First-principles data

Formula, Symmetry, Case, Method, Remark, Result
outward hopping of C atoms at the RuAl(110) surface with Al/Ru termination, -, "1.3 C atoms/nm², from its most stable site up to 2.15 Å deep to that on the surface", r²SCAN+rVV10 on rescaled rev-vdW-DF2 geometries, not checked against measurements; the slab may have a lower magnetic state, overall energy barrier without zero-point correction 0.58 eV
A-La₂O₃, -, "(Hf_La–Si_La) defect complex, charge +2, at a 4-fold site of O, C1 but nearly Cs symmetry, local vibrational mode: the highest of 4 found about its light atoms, mainly a stretch of O-Si", PBEsol at r²SCAN's lattice, "its lab check passed, but had no case like this", harmonic frequency ω 853 1/cm
bare GaN(10-10), -, "surface N atom (bonded to 3 Ga, and to Al of the adsorbate; 0.1 Å above the adsorbate-free surface's top heavy atom; one of 2 alike) beside reacted AlEt3 (split into C2H5Al (on Ga and N) and 2 × C2H5 (on Ga)), coverage 1.01 per nm²", r²SCAN on r²SCAN+rVV10 geometries, other products may be lower, "atoms-in-molecules (AIM) charge on N in the ground state -1.83 e; N Bader charge (core-hole state, incl. hole charge) -1.47 e; full span of initial-state N 1s XPS shifts within the set of like atoms (highest − lowest) 0.09 eV"
bare monoclinic HfO2(001), -, "N atom (bonded to 2 H and N, and to Hf of the surface; donating an H bond to O; one of 2 alike) of intact adsorbed N2H4, coverage 0.95 per nm²", HSE06 ΔSCF on r²SCAN+rVV10 geometries, "its lab check passed, but had no case like this; the surface is metastable, as it has a lower form", "N 1s BE (vs. E_vac of the adsorbate-free surface, one-point calibration to experiment) 407.09 eV"
SiO₂/GaN structure with polar interfaces, -, O atom (bonded to 1 Si at 1.58 Å and 1 Ga at 1.85 Å with an angle of 115°; 2.6 Å from the defect's centre; 1.4 Å into the amorphous SiO2 from the interface at the N face (000-1) of GaN) at an O vacancy (charge 0; 1.7 Å into the amorphous SiO2 from the interface at the N face (000-1) of GaN) in a stack, DFT-HSE06, one small model of the interface, ground-state IAO charge of O -0.87 e
rutile SnO₂, -, "(Al_Sn–N_O) defect complex, charge -1, spin 1/2, about C2v symmetry, nucleus: Sn with 5 O at 2.07 to 2.09 Å and 1 N at 2.11 Å, 2.11 Å from the atom with the most spin, mean of 2 alike", PBEsol on HSE06 geometries, -, Voronoi spin population of the atom -0.005 electrons
transition state of the gas-phase ligand exchange Ru(acac)2(CO)2 + AlCl3 → Ru(acac)Cl(CO)2 + Al(acac)Cl2, -, "singlet path, step 2 of 2; acac: acetylacetonate", ωB97X-D3(BJ), -, Ru–O distance (bond broken in the reaction) 2.12 angstrom; ruthenium-oxygen bond order from Mayer analysis for the bond that the reaction breaks 0.29; Al–Cl distance (bond broken in the reaction) 2.31 angstrom; aluminum-chlorine bond order from Mayer analysis for the bond that the reaction breaks 0.67; Ru–Cl distance (bond formed in the reaction) 2.41 angstrom; Ru–Cl Mayer BO (bond made in the reaction) 0.59
insertion RhCl₃(g) + SiHCl(g) → Rh(SiHCl₂)Cl₂(g), -, -, r²SCAN-D4//ωB97X-D3(BJ), the same calculation in ωB97M-V missed its lab check on transition metals' reaction enthalpies; a ground state's spin is unsure, heat of reaction ΔH at 298 K -378.5 kJ mol⁻¹
anatase TiO₂(001) with a terminal hydroxyl coverage of 4.7 OH/nm², -, "reaction O-H* + SiH3(NiPr2) → O-SiH3* + HNiPr2 (first ligand exchange), 1.28 nm² cell", r²SCAN+rVV10, this method missed its lab check on barriers; a barrierless path may exist; a higher saddle may lie on the way; the saddle covers only a later part of the step, "activation energy relative to the initial point of the path 0.07 eV; apparent barrier referenced to separated reactants -0.90 eV; overall reaction barrier, maximum energy rise from any state to a subsequent state, including product desorption 0.42 eV"
AlSb, F-43m, Ti on Al's site, r²SCAN+rVV10 with HSE06 band edges, "unreliable, as a larger cell changes the relaxation energy greatly; this method missed its lab check on levels", "dFC (hole capture, initial charge state -1) 0.06 eV"
α-cristobalite SiO₂(101) with a single-silanol density of 4.9 nm⁻², -, "band of the O-C stretch of CH3 bonded to O (one mode per cell) at the reacting site after the step O-H* + Hf(MeCp)2Me(OMe) → O-Hf(MeCp)Me(OMe)* + MeCpH, 1.6 nm² cell", rev-vdW-DF2, the product may have lower forms, mean length of the bonds involved in the stretch 1.420 angstrom
Ta₂N, P3̄m1, "unsupported (101̄0) film with a thickness of 1.78 nm, made, 20 atomic layers, both faces Ta-terminated and cut 0.89 Å above the next Ta layer, 300 K, current along [1-210]", PBEsol + non-self-consistent spin-orbit coupling on rescaled r²SCAN geometries, not checked against measurements; functionals differ widely on its moments, ballistic conductance per unit width at E − EF = -0.2 eV 11.6 G₀/nm; ballistic conductance per unit width at E − EF = -0.1 eV 11.3 G₀/nm; ballistic conductance per unit width at E − EF = +0.1 eV 12.2 G₀/nm; ballistic conductance per unit width at E − EF = +0.2 eV 13.0 G₀/nm
amorphous indium gallium zinc oxide with an atomic ratio of In:Ga:Zn = 2:1:3, -, "O atom (of a hydroxyl; neighbours Zn at 1.93 Å (which has 4 O), Zn at 2.08 Å (5 O), Zn at 2.14 Å (5 O); H at 0.976 Å; 0.98 Å from the defect) at interstitial H (charge -1; as a hydroxyl; nearest metals Zn at 2.3 Å, Zn at 2.4 Å, Zn at 2.5 Å, Zn at 2.6 Å and In at 2.8 Å)", HSE06 ΔSCF on r²SCAN geometries, "a learned potential made the glass; metals trap two of the electrons, and in HSE06 such forms are almost never as stable as charge +1; includes a lasting rearrangement of the glass; without the cell's charged background, about 0.2 eV higher per unit of positive charge", O 1s core-level binding energy shift relative to the O average in the defect-free film 1.16 eV
ordered Sc₀.₁₂₅Al₀.₈₇₅N, Cm, "Pᵢ center, an ordered alloy", DD-RSH-CAM, a lower state may be missing; the guest may have taken a host atom's site; a charge may not be stable; this method missed its lab check, lowest stable charge state -3 e
SiH₂CH₃ adsorbed on Si-terminated Mo₃Si(110) precovered with 17.7 F per nm², -, 1.35 nm² cell, RPBE//rev-vdW-DF2, "the same calculation in rev-vdW-DF2 missed its lab check on clean surfaces; the surface itself rearranges; the layer rearranges into a higher form than its reference, and a lower one may exist; an adsorbed state may be short-lived", "formation energy taking CH₄(g), SiH₄(g) and H₂(g) as reference states 2.11 eV; change in E_ads with respect to the pristine surface (positive = less strongly bound) 2.51 eV"
γ-InSe (R3m) with Sn on 2% of the In sites (3.4×10²⁰ cm⁻³), -, "bulk layered crystal, periodic array of neutral dopants, site beside 3 Se and 1 In (in its layer's upper half, along z), at the undoped r2SCAN+rVV10 lattice, site symmetry m, no spin-orbit coupling", TASK on r²SCAN+rVV10 geometries, "not checked against measurements; another form is close in energy, and other methods may prefer it", "ΔE_VBM (doped minus undoped, host cores aligned) -0.012 eV; Bloch spectral weight of the VB edge 99 %; Sn contribution to the valence band maximum 0.4 %; spin splitting at the top of the valence band (E_minority − E_majority) 0.008 eV; dopant-induced CB edge shift (host-core reference) -0.035 eV; spectral weight retained by the conduction band edge 69 %"
amorphous indium gallium zinc oxide with an atomic ratio of In:Ga:Zn = 1:3:6, -, "Zn atom (neighbours O at 1.91, 1.96, 1.98 and 1.99 Å; nearest metal Zn at 2.71 Å; 2.54 Å from the defect) at interstitial H (charge +1; as a hydroxyl; nearest metals Zn at 2.5 Å, Zn at 2.5 Å, Zn at 2.6 Å, Ga at 3.1 Å and In at 3.6 Å)", DFT-r2SCAN, such values missed their lab check; a learned potential made the glass; includes a lasting rearrangement of the glass, ⁶⁷Zn NMR quadrupolar coupling parameter C_Q 32.1 MHz; electric-field-gradient (EFG) asymmetry η 0.27
gaseous CF3Cl, -, name: chlorotrifluoromethane, G0W0@ωB97X-D3(BJ)//ωB97X-D3(BJ), -, "ionization energy of occupied level 1, counted from the highest, degenerate levels grouped 13.1 eV; ionization energy of occupied level 2, counted from the highest, degenerate levels grouped 15.2 eV; ionization energy of occupied level 3, counted from the highest, degenerate levels grouped 16.0 eV; ionization energy of occupied level 4, counted from the highest, degenerate levels grouped 16.7 eV; ionization energy of occupied level 5, counted from the highest, degenerate levels grouped 17.7 eV"
amorphous HfO2 on amorphous InGaZnO4, -, O atom (bonded to 2 Ga at 1.81 to 1.82 Å with an angle of 110°; 3.7 Å from the defect's centre; 4.4 Å into the amorphous InGaZnO4 from the interface) at a Ga vacancy with added 2 H (charge -1; 4.0 Å into the amorphous InGaZnO4 from the interface) in a stack, PBEsol ΔSCF on HSE06 geometries, atoms' shifts narrowly missed their lab check; one small model of the interface; includes a wider rearrangement of the stack; the passivant doesn't stay bonded at the defect, "O 1s CLS vs. mean BE inside defect-free a-InGaZnO₄ -0.28 eV; initial-state O 1s CLS vs. the mean line of the defect-free a-InGaZnO₄ interior -0.45 eV; O 1s binding energy shift arising from final-state effects, relative to the average line inside the amorphous InGaZnO₄ in the absence of the defect 0.17 eV"
InGaZnO₄, R3m, "decohesion between adjacent (0001) planes, cation-ordered R3m structure, cut between atomic planes 1.96 Å apart, with O outermost on one side and Ga and O on the other", r²SCAN+rVV10 on r²SCAN geometries, not checked against measurements, σ_max of the rigid traction–separation curve (estimated at the r²SCAN peak position) 30.2 GPa
monoclinic HfO2(010) between TiN(001) electrodes with 7.5 more O per nm², -, N atom (bonded to 1 C at 1.42 Å and 4 Ti at 2.16 to 2.22 Å; bonded to the added C; in the electrode's outer plane) at C on O's site (1.0 Å outside the electrode's outer plane) in a stack, LAK ΔSCF on r²SCAN geometries, atoms' shifts narrowly missed their lab check; one small model of the interface; includes a wider rearrangement of the stack; atoms move off their sites, "Fermi-level-referenced N 1s binding energy (calibrated with one measured line) 397.63 eV; N 1s XPS peak shift on the binding-energy scale, measured from the mean position inside the defect-free electrode 0.63 eV"
zincblende GaAs, -, "(B_Ga–Ga_As) defect complex, charge +1, spin 1/2, about Cs symmetry, nucleus: As with 4 Ga at 2.45 to 2.48 Å, 3.79 Å from the atom with the most spin, mean of 2 alike", DD-PBE0 on HSE06 geometries, probably depends on the cell's size, ⁷⁵As nuclear quadrupole coupling constant 30.5 MHz; Voronoi spin population of the atom 0.031 electrons
bare In0.5Ga0.5As(110), -, "C atom (bonded to 3 H and O) of intact adsorbed MeOH, coverage 0.69 per nm²", r²SCAN ΔSCF on r²SCAN+rVV10 geometries, "not checked against measurements; the alloy is an ordered stand-in; less sure, as electrons probably drifted into a level that the hole pulls down", C 1s core-level shift (CLS) with respect to carbon bonded to 3 H and one O in the free methanol molecule -0.85 eV; final-state (screening) part of the C 1s shift (relative to C bonded to 3 H and O in gaseous MeOH) -2.04 eV
silicon vacancy close to the Si(001)/HfSiO₄ interface, -, "1.8 Å into the Si from interface 1, the upper (001) face of Si against HfSiO4, at a site bonded to 4 Si", DFT-HSE06, one site in one model; the defect moves or rebonds away from this site, "spin-only total magnetic moment of the supercell, charge state +1 1 μB; minimum Si–Si distance across the vacancy (q = +1) 3.15 angstrom; Hirshfeld spin moment of the Si atom carrying the most spin, charge state +1 0.53 μB"
amorphous oxide of In and Ga in the atomic ratio 1:5, -, "Ga atom (bonded to 4 O; to 5 O without the defect; 2.22 Å from the defect) at an O vacancy (charge +2; the missing O was bonded to 3 Ga; nearest metals Ga at 2.2 Å, Ga at 2.6 Å, Ga at 2.9 Å, Ga at 3.1 Å and Ga at 3.1 Å)", DFT-r2SCAN, "not checked against measurements; a learned potential made the glass; without the cell's charged background, about 0.2 eV higher per unit of positive charge; with the core hole its sign may differ", "initial-state gallium 1s core-electron binding energy minus its mean value in the film without defects 0.84 eV; ΔEB(Ga 1s, initial state) with respect to the same site in the defect-free cell 0.42 eV"
"dimerized Ge(100) (2×1) fully covered by OH/H pairs, one per dimer, with the OH groups in line along one side of the row", -, "C atom (in C9H17N2Zr; bonded to H, 2 C and Zr; one of 5 alike) of the adsorbed product of the step O-H* + ZrCp(NMe2)3 → O-Zr(C5H5)(NMe2)2* + HNMe2, coverage 0.78 per nm²", r²SCAN ΔSCF on r²SCAN+rVV10 geometries, "its lab check passed, but had no case like this; the product may have lower forms", "C 1s BE (vs. E_vac of the adsorbate-free surface, one-point calibration to experiment) 289.36 eV"
[Cu(C₆H₄N₃)₂]⁻ dissolved in water, -, "linear, singlet, ligand bound by 2 ring N; ligand, in any protonation state: benzotriazole", ωB97M-V/SMD//B3LYP-D4 with no outer waters, -, HOMO energy -8.201 eV; lowest unoccupied MO energy (orbital may be spatially diffuse) 0.992 eV; ΔE_solv (continuum model) -202.2 kJ mol⁻¹; molecular dipole moment referenced to the center of mass 12.44 D
amorphous indium gallium zinc oxide with an atomic ratio of In:Ga:Zn = 4:1:1, -, H on metal at an O vacancy holding one H (charge +1), LAK on r²SCAN geometries, "such values missed their lab check, which had only other elements; a learned potential made the glass; some sites include a lasting rearrangement of the glass", "avg. absolute ²H QCC (C_Q, 21 sites) 0.044 MHz; smallest absolute ²H quadrupole coupling constant C_Q among 21 sites 0.016 MHz; largest absolute ²H quadrupole coupling constant C_Q among 21 sites 0.080 MHz; 1σ variation over 21 sites in the unsigned ²H NMR quadrupolar coupling C_Q 0.018 MHz; ⟨abs(C_Q)⟩ of ²H over 11 sites bonded to 2 In 0.044 MHz; magnitude of the ²H quadrupole coupling constant C_Q (e²qQ/h), mean of 3 sites bonded to 1 In and 1 Ga 0.062 MHz"
one Pt atom adsorbed on a monolayer of h-BN, -, -, transition-state theory on PBEsol with r²SCAN+rVV10's prefactor, the same calculation in r2SCAN+rVV10 missed its lab check on barriers, single-path hopping rate in the most favourable direction at 25 °C 0.084 s⁻¹; single-path hopping rate in the most favourable direction at 100 °C 40 s⁻¹; single-path hopping rate in the most favourable direction at 250 °C 44000 s⁻¹; single-path hopping rate in the most favourable direction at 400 °C 2.1e+06 s⁻¹
α-Al₂O₃, R3̄c, "(Ga_Al–Cuᵢ) defect complex, charge +1, atom: Cu with 6 O at 2.05 to 2.07 Å and 2 Al at 2.18 to 2.20 Å, part of the defect", HSE06 ΔSCF on r²SCAN geometries, "such values missed their lab check, which had only other elements", Cu 2p XPS chemical shift vs. Cu on the Al site (q = -2) 2.77 eV
O vacancy decorated with 2 F atoms near the (001) interface of monoclinic HfO₂ on amorphous SiO₂, -, 0.6 Å into the amorphous SiO2 from interface 1, DFT-HSE06, one site in one model; this method missed its lab check, defect level (0/-2) measured from the valence band edge of monoclinic HfO₂ 5.30 eV
Sc replacing Cu at the Σ5 [001](310) symmetrical tilt boundary of fcc Cu, -, "one Sc atom per 0.20 nm² of boundary, pulled along its normal at 0 K with the lateral lattice held, 40-site bicrystal 3.6 Å across at its narrowest with boundaries 12 Å apart", DFT-PBEsol, not checked against measurements; too small to tell from the scatter between runs, segregation-induced change in ideal GB tensile strength relative to the clean GB 4.6 %